First-principles data

Q: What does r2SCAN+rVV10 give for C3H6CrN2O6 [No. 11] (at 1 GPa) (remark: doubtful: two programs disagree under rVV10)?
A: The smallest first-neighbour distance of chromium is 1.561 angstrom and the longest center-to-vertex distance in the Cr coordination polyhedron is 1.561 angstrom.

Task: estimate the r2SCAN result for Mo2Cr3C2 [No. 12].
Answer: smallest first-neighbour distance of chromium 2.018 angstrom and longest center-to-vertex distance in the Cr coordination polyhedron 2.095 angstrom